Calculated properties

We ran PBE on TiSi (Cmmm) (+3% biaxial strain in the (001) plane) and found that its average DOS within approximately ±0.2 eV of the Fermi level is 0.646 states/eV per atom and its ⟨σ∥⟩ (tension positive) is 5.179 GPa.
We ran PBE on tetragonal SnBi2Te4 (tin bismuth telluride) (I-4m2) and found that its theoretical bandgap energy is 0.00 eV.
We ran r²SCAN on orthorhombic K2Sr8Si3S5 (Fmm2) (under an applied pressure of 0.5 GPa) and found that its mean atomic volume is 29.5 A^3/atom.
We ran r²SCAN on cubic Laves phase LuAl2 (Fd-3m) (+0.75% biaxial strain in the (001) plane) and found that its average DOS within approximately ±0.2 eV of the Fermi level is 0.540 states/eV per atom.